DFT results

Compound & Case & Functional & Remark & Hf–O distance of the forming or breaking bond in the activated complex [Å] & Hf–N distance of the forming or breaking bond in the activated complex [Å] & N–W distance of the forming or breaking bond in the activated complex [Å] \\
\hline
pristine W(110) & reaction [C3H5O]* + Hf(NMe2)4 → NMe2* + [C3H5O]Hf(NMe2)3* (Hf(NMe2)4 = tetrakis(dimethylamido)hafnium) at a full inhibitor layer of acetone (bound by acetone → C3H5O* + ½ H2; 4.7 per nm²), less one molecule per cell,, slab cell with a surface area of 1.48 nm² & r²SCAN+rVV10 & an unconfirmed saddle & 2.71 & 2.16 & 3.48 \\